First-principles data

compound, space group, theory, occupied Bi 6s band center relative to the valence band maximum [eV], Bi 6p orbital occupancy per atom, occupied Bi 6p band center relative to the valence band maximum [eV]
RbEuBi, P4/nmm, r2SCAN+rVV10, -10.19, 4.1, -1.61